Calculated properties

amorphous InGaZnO4 (cooled at 270 K/ps), Zn atom (bonded to 4 O; 3.47 Å from the defect) at an O vacancy (charge 0; the missing O was bonded to 2 Ga and 1 Zn; nearest metals Zn at 1.6 Å, Ga at 1.8 Å, Ga at 1.8 Å, Zn at 3.2 Å and In at 3.4 Å); LAK on r²SCAN geometries (remark: such values missed their lab check; a learned potential made the glass); ⁶⁷Zn quadrupolar coupling constant C_Q 21.8 MHz
silicon nitride Si-N scission by OH⁻ with N(CH3)4⁺ (aqueous, cluster model Si(NH2)2(OH)-NHSiH3), 3 extra explicit H2O, [preassociated etchant] = 1 M, associative mechanism; ωB97M-V/SMD//B3LYP-D4 (remark: this method missed its lab check); electronic complexation energy (reactant complex minus separated reactants) -75.4 kJ/mol; electronic energy of TS1 (Si–O bond formation) relative to the isolated reactants -11.9 kJ/mol; relative electronic energy of the first intermediate (adduct, separated reactants = 0) -65.0 kJ/mol; ΔE_elec of the H-transfer transition state TS2 vs. separated reactants -22.7 kJ/mol; ΔE_elec of INT2 (adduct) vs. separated reactants -35.1 kJ/mol; electronic energy ΔE of the third TS (rupture of the Si–N bond) measured from the isolated reactants -28.0 kJ/mol
4H-SiC in P63mc, Cl on C's site, 4H polytype, charge -1, on the C site with 4 Si at 1.88 to 1.90 Å; DFT (r2SCAN) (remark: such values missed their lab check); initial-state C 1s core-level binding energy shift relative to pristine bulk for an atom 3.1 Å from the defect center (3rd highest value among 3 inequivalent site types at that distance) -0.38 eV; ΔEB(C 1s) relative to the perfect crystal (initial state, mean of 5 atoms 3.1 Å from the defect centre, 2nd highest value among 3 kinds of site there) -0.28 eV; mean initial-state C 1s core-level shift (ΔBE) from the perfect lattice for 6 atoms in the shell 3.1 Å from the defect center, highest in value of the shell's 3 environments 0.13 eV; initial-state chemical shift of the C 1s binding energy with respect to the defect-free host, averaged over 3 atoms located 5.4 Å from the center of the defect -0.41 eV
cubic nickel disilicide (NiSi2) in #225, Ti_Ni center; PBEsol + defect scattering theory (remark: not checked against measurements; the real crystal may never be dilute in its defects); specific residual resistivity (dilute limit) 30.0 μΩ cm per at.%
gaseous In2(C7H10F6NO2)2(Me)4 (C7H10F6NO2 has SMILES COCCNCC([O-])(C(F)(F)F)C(F)(F)F), from the crystal with space group P21/c, 2 formula units per primitive cell; rev-vdW-DF2; permanent electric dipole moment (μ) 0.00 D; harmonic frequency of the softest vibrational mode 5 cm^-1; mean In-O bond length 2.323 Å; mean In-C bond length 2.162 Å; mean In-N bond length 2.535 Å
a-InGaZnO (In:Ga:Zn = 2:2:1), O atom (bonded to 3 In and 1 Ga; 3.87 Å from the defect) at interstitial H (charge -1; as H on metal; nearest metals In at 1.9 Å, In at 2.0 Å, In at 2.2 Å, Zn at 2.9 Å and Ga at 3.2 Å); DFT (r2SCAN) (remark: not checked against measurements; a learned potential made the glass; usually not the lowest form at this charge; without the cell's charged background, about 0.2 eV higher per unit of positive charge; with the core hole its sign may differ); initial-state O 1s core-level shift (CLS) from the mean O binding energy in the defect-free film -0.02 eV; initial-state O 1s core-level binding energy shift relative to the same atom in the defect-free structure -0.11 eV
gas-phase reaction Si(SiH3)(NMe2)3 → Si(NMe2)3 + SiH3; r²SCAN-D4//PBE0-D3(BJ); bond strength as the dissociation enthalpy at T = 298 K 295.9 kJ/mol
ScCl3 + H2O dissociation channel of the isolated ScCl3(OH2) molecule; r²SCAN-D4//ωB97X-D3(BJ) (remark: not checked against measurements); dissociation energy at 0 K 1.23 eV
Cu2O(100) with 5.6×10¹⁴ cm⁻² bridging OH (copper native oxide model), reaction HfCl4 → HfCl3* + Cl* at a full inhibitor layer of acetic acid (bound by AcOH + OH* → C2H3O2* + H2O; 5.6 per nm²), 1.43 nm² slab cell, gas phase at 10 Pa; transition-state theory on r²SCAN+rVV10 (remark: not checked against measurements; a surface atom is drawn up, over an unknown barrier; from a constrained structure, not a true saddle; the top may be a constrained point on the way into the layer; with estimated vibrations); log10 of the prefactor of the reaction from the adsorbed state in s⁻¹ at 250 °C 13.1
the gas-phase dissociative electron attachment e⁻ + RuH2F → RuH2⁻ + F; r²SCAN-D4//ωB97X-D3(BJ) (remark: not checked against measurements; a species has a lower, rearranged form); 0 K thermochemical threshold energy 3.50 eV
orthorhombic Al6Re in #63; r²SCAN + SOC + Boltzmann transport (remark: the same calculation in r2SCAN missed its lab check); electron mean free path in the a direction at 295 K, as the ρλ product over the electron-phonon resistivity 6.03 nm; electron mean free path λ along b at 295 K, from the ρλ product and the phonon-limited resistivity 6.32 nm; electron mean free path in the c direction at 295 K, as the ρλ product over the electron-phonon resistivity 4.91 nm; electron mean free path along [100], weighted by contribution to the current, at 295 K 6.60 nm; electron mean free path along [010], weighted by contribution to the current, at 295 K 7.13 nm; λe along c (current-weighted, T = 295 K) 5.71 nm
OH-terminated amorphous SiO2 (4.1 OH nm⁻²), reaction O-H* + WF6 → O-WF5* + HF (first ligand exchange), A_cell = 1.45 nm²; RPBE//r²SCAN+rVV10 (remark: r2SCAN+rVV10 missed its lab check on barriers; one patch of a glass that a learned potential made); E_act (adsorbed reactants → TS) 0.68 eV; saddle-point energy relative to the reactant asymptote 0.90 eV; E(TS) − E(adsorbed products) 0.64 eV; overall activation energy (maximum energy increase from any state to any later state, including desorption) 1.08 eV